First-principles data

According to DFT-r2SCAN, hexagonal Zr3Ni2RhGa3 in P-62m has a real part of the relative permittivity at 633 nm of 16 and an imaginary part of the relative permittivity at 633 nm of 21.
At the DFT-r2SCAN level, monoclinic Ba3In8Al3 in C2/m shows a real part of the relative permittivity at 633 nm of -8.3 and an imaginary part of the relative permittivity at 633 nm of 25.
According to DFT-r2SCAN, tetragonal CrMnIr6 in P4/mmm has a real part of the relative permittivity at 633 nm of 5.6 and an imaginary part of the relative permittivity at 633 nm of 42.
At the DFT-r2SCAN level, monoclinic Y4PtPSe2 in P2/m shows a real part of the relative permittivity at 633 nm of 4.2 and an imaginary part of the relative permittivity at 633 nm of 3.2.
According to DFT-r2SCAN, tetragonal MgZr2Ni in P4mm has a real part of the relative permittivity at 633 nm of -6.1 and an imaginary part of the relative permittivity at 633 nm of 25.
According to DFT-r2SCAN, hexagonal Cu2Sn3 in P6_3/mmc has a real part of the relative permittivity at 633 nm of -27 and an imaginary part of the relative permittivity at 633 nm of 22.
At the DFT-r2SCAN level, cubic Sc2CoRu in Fm-3m shows a real part of the relative permittivity at 633 nm of 0.11 and an imaginary part of the relative permittivity at 633 nm of 18.
According to DFT-r2SCAN, Zr2Cu2Zn in P4/mbm has a real part of the relative permittivity at 633 nm of 0.71 and an imaginary part of the relative permittivity at 633 nm of 22.
At the DFT-r2SCAN level, tetragonal Zr3Pd2Zn in P4/mmm shows a real part of the relative permittivity at 633 nm of -7.6 and an imaginary part of the relative permittivity at 633 nm of 16.
According to DFT-r2SCAN, rhombohedral Ir2AuSn4 in R-3m has a real part of the relative permittivity at 633 nm of 0.88 and an imaginary part of the relative permittivity at 633 nm of 15.
According to DFT-r2SCAN, monoclinic RuZn2Ga in P2_1/m has a real part of the relative permittivity at 633 nm of 7.0 and an imaginary part of the relative permittivity at 633 nm of 20.
According to DFT-r2SCAN, Ba2Pd2Ga in Fdd2 has a real part of the relative permittivity at 633 nm of -4.8 and an imaginary part of the relative permittivity at 633 nm of 12.
At the DFT-r2SCAN level, tetragonal La2Rh4GaSi3 in P-4m2 shows a real part of the relative permittivity at 633 nm of -2.0 and an imaginary part of the relative permittivity at 633 nm of 14.
According to DFT-r2SCAN, tetragonal Fe5Co4 in I4/mmm has a real part of the relative permittivity at 633 nm of -1.7 and an imaginary part of the relative permittivity at 633 nm of 18.
According to r2SCAN+rVV10, Ca4Bi2Sb in I-42d has a real part of the relative permittivity at 633 nm of 10 and an imaginary part of the relative permittivity at 633 nm of 1.0.
At the DFT-r2SCAN level, orthorhombic Sc2ZrNi4Ge2Si2 in Immm shows a real part of the relative permittivity at 633 nm of 3.3 and an imaginary part of the relative permittivity at 633 nm of 20.